TiSi2 (titanium disilicide) (space group Fddd), randomly placed Ar atoms on Si sites, c = 6.2/100 per lattice site, or 9% relative to Si sites only by LDA on PBEsol geometries (remark: many defects may have changed form on relaxing) → density of states at the Fermi level 0.45 states/(eV atom)